First-principles data

Ti$_2$BAs (Cmcm) by HSE06 → lowest optical-branch frequency at the BZ center (negative for an imaginary mode) 91.11 cm⁻¹
yttrium scandium nitride (YSc$_4$N$_5$) (R$\bar{3}$m), -2% uniaxial deformation along [1$\bar{1}$00] by r2SCAN → total energy per atom referenced to zero strain 6.093 meV/atom, σ (uniaxial, tension positive) -7.753 GPa
cubic KNbO$_3$, +3% uniaxial deformation along [001], cell otherwise fixed by vdW-DF-C09 → total energy per atom referenced to zero strain 13.56 meV/atom, σ (uniaxial, tension positive) 10.91 GPa
InSiS$_3$ (P$\bar{3}$1m), +2% uniaxial deformation along [1$\bar{1}$00] by rev-vdW-DF2 → volume 22 A^3/atom
CsCl-type RhFe by rSCAN → density of electronic states g(E) within roughly 0.2 eV on either side of the Fermi level 0.870 states/eV per atom, average v$_F$ 3.214 10⁵ m/s, spin polarisation in the vicinity of the Fermi level -82.54 %, largest on-site spin moment 3.370 μB [measured: ordered moment 3.17 μB (CsCl type, for Fe, ferromagnetic state above 320 K, near-equiatomic)]
Pt$_7$Ag intermetallic (Fm$\bar{3}$m) by PBEsol → volume 15 A^3/atom
AgCuHgGeSe4 (Aem2) by r2SCAN → ΔH$_f$ -0.2 eV atom⁻¹
In$_5$SbTe$_9$ (P31m) by r2SCAN+D4 (remark: doubtful: it includes the strain energy of another functional's geometry) → ΔH$_f$ -0.3 eV atom⁻¹
Sc$_4$GaC$_2$Pb (P$\bar{6}$m2) by PET-OMAD-S (machine-learned potential) → compression modulus 81 GPa
hexagonal NaPuCO5 (P63/mmc), +1.2% (11-20) biaxial strain by r2SCAN → largest on-site spin moment 2.417 μB, total energy per atom referenced to zero strain 1.029 meV/atom, average in-plane stress (σ$_{xx}$ + σ$_{yy}$)/2 (tensile > 0) 1.043 GPa
calcium bismuth thallium sulfide (Ca$_2$BiTlS$_5$) (Cmc2$_1$), 6 GPa by PBE0-1/3 → calculated bandgap energy 2.4 eV
Mg$_2$Sc$_2$Ti intermetallic (I4/mmm) by PBEsol+DMFT → max. long-lived d moment (PM state) 0.256 μB, instantaneous d-shell moment (maximum over sites) 1.708 μB, quasiparticle mass enhancement 1.108
lanthanum gold germanide (LaAuGe) (P6$_3$/mmc) by r2SCAN → density of electronic states g(E) within roughly 0.2 eV on either side of the Fermi level 0.412 states/eV per atom
Zr$_4$PtCu intermetallic (I422) by r2SCAN → length of lattice vector a 6.681 angstrom, lattice parameter c 5.285 angstrom, crystallographic density D$_x$ 8.779 g cm⁻³, average nearest-neighbor distance 2.774 angstrom, minimum first-shell distance around Cu 2.642 angstrom, maximum first-shell Cu–neighbour separation r$_{max}$ 2.840 angstrom
ZrTi3Ni4In2Sb2 (C2) by PET-OMat-S (machine-learned potential) → volume 18 A^3/atom
In$_6$TeSe$_2$S$_3$ (P3m1) by rev-vdW-DF2 → volume 29 A^3/atom
W$_4$S$_6$TeSe (P1) by LDA (remark: doubtful: it includes the strain energy of another functional's geometry) → ΔH$_f$ -0.9 eV atom⁻¹
sodium niobium sulfide (NaNbS$_2$) (P$\bar{6}$m2) by vdW-DF-C09 → calculated lowest direct band-gap energy E$_{dir}$ 1.550 eV
Y$_3$LuS$_4$Te$_2$ (P1), Cm atomic arrangement by r2SCANh (remark: doubtful: it includes the strain energy of another functional's geometry) → relative energy vs. C2 ordering 0.304 meV/atom
magnesium zinc oxide (MgZnO$_2$) (Cm), +0.8% (001) biaxial strain by r2SCAN → volume 12 A^3/atom
Hf$_3$TiC$_2$S$_2$ (P3m1) by r2SCAN → length of lattice vector a 3.341 angstrom, lattice parameter c 11.79 angstrom, crystallographic density D$_x$ 9.783 g cm⁻³, average nearest-neighbor distance 2.340 angstrom
Ag2IrI6 (R-3, No. 148) by LDA → density of electronic states g(E) within roughly 0.2 eV on either side of the Fermi level 0.848 states/eV per atom, G$_{VRH}$ 11.99 GPa, E$_{Hill}$ 31.88 GPa, single-crystal elastic constant C11 60.34 GPa, single-crystal elastic constant C12 29.70 GPa, single-crystal elastic constant C13 20.57 GPa
hafnium titanium niobium germanide (HfTiNbGe) (P4mm) by PBEsol → ΔH$_f$ -0.4 eV atom⁻¹
zirconium tantalum carbide (ZrTa$_3$C$_4$) (C2/m), +1.6% uniaxial deformation along [100] by r2SCAN → density of electronic states g(E) within roughly 0.2 eV on either side of the Fermi level 0.285 states/eV per atom, total energy per atom referenced to zero strain 4.161 meV/atom, σ (uniaxial, tension positive) 7.445 GPa
Sn$_3$GeSi$_{10}$ (R3m) by PBEsol → volume 23 A^3/atom
barium iron lead oxide (Ba$_2$FePbO$_6$) (Fm$\bar{3}$m), 9 GPa by PBEsol (remark: not the ground state) → density of electronic states g(E) within roughly 0.2 eV on either side of the Fermi level 0.249 states/eV per atom, spin polarisation in the vicinity of the Fermi level -65.69 %, largest on-site spin moment 2.557 μB
CrFCl$_2$ (Immm) by LDA → net magnetization 0.8 Bohr magnetons per atom
Cd3HgS4 (Amm2), +1.5% biaxial strain in the (010) plane by Stillinger-Weber (force field) → volume 28 A^3/atom
Na$_2$CdGeO$_4$ (I$\bar{4}$) by HSE06 → volume 15 A^3/atom
sodium scandium manganese oxide (Na$_2$ScMnO$_4$) (P2/m) by MACE-MPA-0 (machine-learned potential) → lowest optical-branch frequency at the BZ center (negative for an imaginary mode) -211.5 cm⁻¹
Cd$_3$Sn$_2$Se$_2$Te$_3$ (C2/m), -0.75% (001) biaxial strain by HISS → density of electronic states g(E) within roughly 0.2 eV on either side of the Fermi level 0.034 states/eV per atom
tin sulfide (SnS$_2$) (R$\bar{3}$m), -1.2% uniaxial deformation along [1$\bar{1}$00] by LDA → total energy per atom referenced to zero strain 1.180 meV/atom, σ (uniaxial, tension positive) -1.419 GPa